(112)-oriented TmZrGa4 surface (Imm2); DFT-r2SCAN; surface energy γ: 1.2 J/m^2
Zr8Ni9Si7 (Cm); DFT-r2SCAN; magnetization M: 0.0 μB per atom
Ca2ZrO2 (P4/nmm), (001) surface; DFT-r2SCAN; surface energy γ: 0.6 J/m^2
(11-21)-oriented B2AsP surface (P3m1); r²SCAN+rVV10 (remark: may be polar); surface energy γ: 1.9 J/m^2
LiPt2Ga (P4/mmm); DFT-r2SCAN; mean atomic volume: 14 Å³ per atom
TiSi39C40 (Pm), (010) surface; DFT-r2SCAN; r2SCAN-calculated energy of nondissociative adsorption of CH4: -0.10 eV
(111)-oriented Ni3Pd13 surface (Amm2); DFT-r2SCAN; surface energy γ: 1.5 J/m^2
Li2TiCl6 (R-3); r²SCAN+rVV10; mean atomic volume: 21 Å³ per atom
MoB2S4 (P-6); r²SCAN+rVV10; mean atomic volume: 16 Å³ per atom
SrSc7As4S4 (Cmmm); DFT-r2SCAN; shear modulus G: 59 GPa; elastic modulus: 144 GPa
OsRh31Ge16 (Pm); DFT-r2SCAN; mean atomic volume: 14 Å³ per atom
Sn2GeO6 (P2_1/c); DFT-HSE06; computed band gap Eg: 3.2 eV
copper germanium sulfide (Cu2GeS3) (Imm2); DFT-HSE06; magnetization M: 0.0 μB per atom
Pd6Sn5 (C2/c); DFT-r2SCAN; mean atomic volume: 19 Å³ per atom
(210)-oriented Ti16N17 surface (I4/m); r²SCAN+rVV10; surface energy γ: 1.9 J/m^2
half-Heusler ScNiSb; evGW0 from r²SCAN; smallest direct gap from eigenvalue self-consistent GW0: 1.68 eV
Mg2TiSnO6 (R3); DFT-r2SCAN; formation energy: -2.7 eV atom⁻¹
Sm4(HO2)(SeO4)4(OH)3 (P1); r²SCAN+rVV10; density: 4.76 g/cm^3; energy relative to the most stable decomposition products: 34 meV atom⁻¹
K4Ge2Te (Fd-3m); r²SCAN+rVV10; formation energy: -0.5 eV atom⁻¹
GeTa4O12 (I-4); DFT-r2SCAN; shear modulus G: 78 GPa; elastic modulus: 201 GPa
(100)-oriented Cs2Cd3S4 surface (Pnma); r²SCAN+rVV10; ionization energy: 3.2 eV
MgAl2N2 (P6_3/mmc); DFT-r2SCAN; density: 3.16 g/cm^3; energy relative to the most stable decomposition products: 184 meV atom⁻¹; cohesive energy: 4.82 eV atom⁻¹
Al3RuO6 (R32); DFT-r2SCAN; computed band gap Eg: 0.9 eV
CuOsO4 (I4_1md); DFT-r2SCAN; mean atomic volume: 10 Å³ per atom